Simulation summary

TiMoS3Se [P3m1], Nb substituting for Ti, 1 in 4; PBE+D3(BJ) (remark: doubtful); DOS within ~0.4 eV of E_F 0.327 states/eV per atom
ordered Sn0.5Ge0.25Si0.25 [R3m, no. 160]; PBE; DOS within ~0.4 eV of E_F 0.195 states/eV per atom
Y3Sc2InP6 [P3m1], neutral Y vacancy (site 3 of 3), 48-atom cell; LDA; DOS within ~0.4 eV of E_F 0.307 states/eV per atom
NiTeSe [P3m1, no. 156]; PBEsol; DOS within ~0.4 eV of E_F 0.478 states/eV per atom
NbWMo2S8 [Pmm2, no. 25], neutral W antisite on the Mo site (site 2 of 2), simulation box of 24 atoms; rev-vdW-DF2; DOS within ~0.4 eV of E_F 0.301 states/eV per atom
Mn2GaAlSn2 [P4mm], neutral Sn vacancy (next to 4 Al, 1 Ga and 4 Mn), 24-atom cell; TPSS; DOS within ~0.4 eV of E_F 0.645 states/eV per atom; spin polarization ratio near the Fermi energy -21.93 %; M_tot per cell 22.96 Bohr magnetons; largest local magnetic moment (spin contribution) 3.006 Bohr magnetons
Te [Pm-3m]; PBE; DOS within ~0.4 eV of E_F 0.587 states/eV per atom
LaIrSi3 [I4mm, no. 107], neutral O in an interstitial position, simulation box of 25 atoms; AM05; DOS within ~0.4 eV of E_F 0.303 states/eV per atom
Li2AgIn [F-43m], Cu substituting for Ag, 1 in 8; PBEsol; DOS within ~0.4 eV of E_F 0.331 states/eV per atom
Hf3ZrN4 [P4/mmm]; LAK; DOS within ~0.4 eV of E_F 0.305 states/eV per atom
BaIn4Si3 [P4/mmm], Ge substituting for Si (8-fold site), 16.7% Ge; PBE; DOS within ~0.4 eV of E_F 0.485 states/eV per atom
ZrTaCN [R3m, no. 160], neutral N vacancy defect, simulation box of 28 atoms; vdW-DF2; DOS within ~0.4 eV of E_F 0.342 states/eV per atom
NbW3S5Se3 [Cm, no. 8]; r²SCAN (remark: doubtful); DOS within ~0.4 eV of E_F 0.254 states/eV per atom
ordered W0.25Mo0.75C [Pmm2, no. 25], neutral Mo vacancy defect (site 2 of 2), simulation box of 32 atoms; LAK; DOS within ~0.4 eV of E_F 0.277 states/eV per atom
hcp indium metal [P6_3/mmc, no. 194]; r²SCAN; DOS within ~0.4 eV of E_F 0.455 states/eV per atom
Si4C3Ge [Amm2, no. 38], neutral C interstitial, simulation box of 48 atoms; r²SCAN; DOS within ~0.4 eV of E_F 0.037 states/eV per atom
B2 TiOs, neutral Ti vacancy defect, simulation box of 32 atoms; LDA; DOS within ~0.4 eV of E_F 0.388 states/eV per atom
Ta3Nb2VN6 [P31m]; PBE; DOS within ~0.4 eV of E_F 0.165 states/eV per atom; ΔH_mix relative to TaNbN2 (P31m) and TaVN2 (P31m) -5.401 meV atom⁻¹
Pd8PI [P-4, no. 81], As on the P site, 1 of 4 replaced; PBE; DOS within ~0.4 eV of E_F 0.530 states/eV per atom
In2NAs [R3m], C substituting for N, under -2% of biaxial strain in the (0001) plane (on the ordered crystal's own axes), 1 in 7; r²SCAN; DOS within ~0.4 eV of E_F 0.149 states/eV per atom
Zr3CN [R3c, no. 161]; AM05; DOS within ~0.4 eV of E_F 0.610 states/eV per atom
ordered ZrSi0.5Ge0.5 [Pmn2_1, no. 31], Ga on the Si site, 12.5% Ga substitution; PBEsol; DOS within ~0.4 eV of E_F 0.317 states/eV per atom
HfNbCN [R3m], neutral Hf vacancy, 28-atom cell; r²SCAN; DOS within ~0.4 eV of E_F 0.239 states/eV per atom
KMn2As2 [I4/mmm]; r²SCAN (remark: doubtful); DOS within ~0.4 eV of E_F 0.505 states/eV per atom